Task: estimate the rev-vdW-DF2 result for adsorbed AlH3 on Mo(110) (remark: this method missed its lab check; some starts fell apart, so it may be short-lived).
Answer: adsorption energy, with more negative values meaning stronger binding -3.19 eV and formation energy using bulk aluminum and the gas-phase H2 molecule as references -1.81 eV

Q: What does r2SCAN+rVV10 give for a shorted capacitor of polar (Pca21) Hf0.5Zr0.5O2 (111) between Pd(111) electrodes (6 cation planes thick, ordered alloy, fcc Pd strained to fit the film, abrupt single-domain model, polarization counted from cubic fluorite) (remark: not checked against measurements)?
A: The lowest eigenvalue of the in-plane strain tensor of the electrode matched to the film (tension positive) is -2.2 % and the maximum principal strain of the electrode matched to the film (tensile positive) is 0.4 %.